Q: What does r2SCAN+U give for LiCu2GaTi2O8 (Imm2)?
A: The density ρ is 4.80 g cm⁻³ and the energy above the lowest-energy combination of other phases is 65 meV/atom.

Q: What does r2SCAN+rVV10 give for ZnTlAlSiAs₄ (I4̄)?
A: The density ρ is 5.51 g cm⁻³, the energy above the lowest-energy combination of other phases is 49 meV/atom and the cohesive energy Ec is 3.35 eV per atom.

Task: estimate the r2SCAN result for BaAg₃AuCd (P6̄m2).
Answer: density ρ 9.19 g cm⁻³, energy above the lowest-energy combination of other phases 42 meV/atom, cohesive energy Ec 2.80 eV per atom and DOS at EF 0.39 per eV per atom

Q: What does r2SCAN give for Li₂SnSe₂Cl₂ (R3̄m)?
A: The density ρ is 3.54 g cm⁻³ and the cohesive energy Ec is 3.34 eV per atom.

Task: estimate the r2SCAN+D4 result for ordered Zr₀.₅Ti₀.₅Te₂ (P3̄m1).
Answer: density ρ 6.11 g cm⁻³, energy above the lowest-energy combination of other phases 11 meV/atom and DOS at EF 0.33 per eV per atom

Task: estimate the r2SCAN result for LuAl₄C₃N (P3m1).
Answer: density ρ 5.25 g cm⁻³, energy above the lowest-energy combination of other phases 47 meV/atom and cohesive energy Ec 5.83 eV per atom

Q: What does r2SCAN+rVV10 give for KLi₂BaBi₂Te₂ (P4mm)?
A: The density ρ is 5.58 g cm⁻³, the energy above the lowest-energy combination of other phases is 57 meV/atom, the cohesive energy Ec is 3.12 eV per atom and the DOS at EF is 0.21 per eV per atom.

Q: What does r2SCAN give for Co₃Sn₄Ge₃ (Im3̄m)?
A: The density ρ is 8.26 g cm⁻³, the energy above the lowest-energy combination of other phases is 269 meV/atom, the cohesive energy Ec is 3.68 eV per atom and the DOS at EF is 0.44 per eV per atom.

Q: What does r2SCAN+U give for CuPtGe₂O₇ (Cmmm)?
A: The density ρ is 7.69 g cm⁻³ and the energy above the lowest-energy combination of other phases is 55 meV/atom.

When CeC (phase not stated) is measured, the density is 7.483 g/cm³ (X-ray).
Task: estimate the r2SCAN result for CeC (P6₃mc) (spin polarization neglected).
Answer: density ρ 6.18 g cm⁻³ and cohesive energy Ec 5.89 eV per atom

Task: estimate the r2SCAN+rVV10 result for ScSbSe3 (I4/m).
Answer: density ρ 4.35 g cm⁻³, energy above the lowest-energy combination of other phases 56 meV/atom and cohesive energy Ec 4.08 eV per atom

Task: estimate the r2SCAN result for WIrPt (Imm2).
Answer: density ρ 21.15 g cm⁻³, energy above the lowest-energy combination of other phases 62 meV/atom, cohesive energy Ec 7.22 eV per atom and DOS at EF 0.52 per eV per atom

Task: estimate the r2SCAN+U result for Tl₂CoMnO₆ (R3).
Answer: density ρ 9.07 g cm⁻³ and energy above the lowest-energy combination of other phases 36 meV/atom

Task: estimate the r2SCAN+U result for ZrW₃O₈ (P3m1).
Answer: density ρ 9.12 g cm⁻³ and energy above the lowest-energy combination of other phases 120 meV/atom

Q: What does r2SCAN give for MgZnC (F4̄3m)?
A: The density ρ is 4.67 g cm⁻³ and the cohesive energy Ec is 3.30 eV per atom.

As measured, WO3 (P21/c) has a density of 7.2 g/cm³ (monoclinic) and a cohesive energy of 2439.8 kJ/mol, or 6.3217 eV per atom (standard enthalpy of atomisation at 298 K).
Task: estimate the r2SCAN result for gamma-WO₃.
Answer: density ρ 7.18 g cm⁻³, energy above the lowest-energy combination of other phases -48 meV/atom and cohesive energy Ec 6.44 eV per atom

Q: What does r2SCAN give for LiSr₄CeCd₄As₇ (P6₃/mmc)?
A: The density ρ is 5.50 g cm⁻³, the energy above the lowest-energy combination of other phases is 19 meV/atom and the cohesive energy Ec is 3.22 eV per atom.

In experiments on Ga2O3 (C2/m), the density is 5.88 g/cm³ (β, X-ray density) and the cohesive energy is 4.94 eV per atom (heats of formation).
Task: estimate the r2SCAN+rVV10 result for beta-Ga₂O₃ (C2/m).
Answer: density ρ 5.98 g cm⁻³ and cohesive energy Ec 5.07 eV per atom

Task: estimate the r2SCAN result for BiCuSe₂ (Pnma).
Answer: density ρ 7.12 g cm⁻³, energy above the lowest-energy combination of other phases 18 meV/atom and cohesive energy Ec 3.12 eV per atom

In experiments on Bi2O3 (P21/c), the cohesive energy is 3.61 eV per atom (heats of formation). In experiments on Bi2O3 (α (bismite), P21/c), the density is 9.371 g/cm³ (X-ray).
Q: What does r2SCAN give for Bi2O3 (Pa-3)?
A: The density ρ is 8.50 g cm⁻³, the energy above the lowest-energy combination of other phases is 28 meV/atom and the cohesive energy Ec is 3.87 eV per atom.

Task: estimate the r2SCAN+U result for TaW3O12(NO2) (C2).
Answer: density ρ 5.82 g cm⁻³

Task: estimate the r2SCAN+rVV10 result for AlTe (P6₃/mmc).
Answer: density ρ 4.08 g cm⁻³, energy above the lowest-energy combination of other phases 3 meV/atom and cohesive energy Ec 3.55 eV per atom

Task: estimate the r2SCAN+rVV10 result for InGaGeAs₂ (Imm2).
Answer: density ρ 5.47 g cm⁻³, energy above the lowest-energy combination of other phases 57 meV/atom and cohesive energy Ec 3.44 eV per atom

Q: What does r2SCAN give for CuSbTe₂ (P3m1)?
A: The density ρ is 6.41 g cm⁻³ and the cohesive energy Ec is 2.82 eV per atom.

Q: What does PBEsol give for Sc2TlC (P63/mmc)?
A: The density ρ is 7.00 g cm⁻³, the energy above the lowest-energy combination of other phases is 13 meV/atom and the DOS at EF is 0.45 per eV per atom.

Task: estimate the r2SCAN result for HfTa₁₁C₆ (P31m).
Answer: density ρ 14.79 g cm⁻³, energy above the lowest-energy combination of other phases 8 meV/atom, cohesive energy Ec 8.45 eV per atom and DOS at EF 0.16 per eV per atom

Task: estimate the r2SCAN result for PdSi₂ (Fm3̄m).
Answer: density ρ 5.63 g cm⁻³, energy above the lowest-energy combination of other phases 198 meV/atom, cohesive energy Ec 4.62 eV per atom and DOS at EF 0.28 per eV per atom

Q: What does r2SCAN give for Fe₄Pd₃Au (I4/mmm)?
A: The density ρ is 10.97 g cm⁻³, the energy above the lowest-energy combination of other phases is 44 meV/atom, the cohesive energy Ec is 4.37 eV per atom and the DOS at EF is 0.58 per eV per atom.

Task: estimate the r2SCAN result for Bi₅Ir₂O₁₂ (C2/m).
Answer: density ρ 9.79 g cm⁻³, energy above the lowest-energy combination of other phases 47 meV/atom, cohesive energy Ec 4.27 eV per atom and DOS at EF 0.24 per eV per atom

Task: estimate the r2SCAN+rVV10 result for NaLi₂Ga₉Sn₃P₁₂ (P3m1).
Answer: density ρ 4.01 g cm⁻³, energy above the lowest-energy combination of other phases 35 meV/atom and cohesive energy Ec 3.58 eV per atom

Q: What does r2SCAN give for Cu₂AuVSe₄ (P3₁)?
A: The density ρ is 6.14 g cm⁻³, the energy above the lowest-energy combination of other phases is 38 meV/atom and the cohesive energy Ec is 3.73 eV per atom.

Q: What does r2SCAN give for Rb5AlO4 (Pnma)?
A: The density ρ is 3.91 g cm⁻³, the energy above the lowest-energy combination of other phases is 6 meV/atom and the cohesive energy Ec is 3.66 eV per atom.